DFT-r2SCAN predicts that monoclinic AgCNS (+3% uniaxial strain along [100], other dimensions held) has an electron effective mass of 0.95 mₑ.

r2SCAN+rVV10 predicts that HfSe2 (space group P42/nmc) has a cell volume per atom of 23.4 Å³/atom.

DFT-r2SCAN gives Pb2HgSTeSe (space group Cm) a calculated smallest valence-to-conduction band gap at the same k-point of 0.908 eV.

DFT-PBEsol predicts that PdNi2Ag2In (space group P3m1) (on the lattice of PdNi2Cu2In) has a spectral reflectance at 589 nm of 56.81 %, an optical constant n at 589 nm of 2.419, an imaginary refractive index (589 nm) of 3.273, an optical constant n at 193 nm of 1.621 and an imaginary refractive index (193 nm) of 1.538.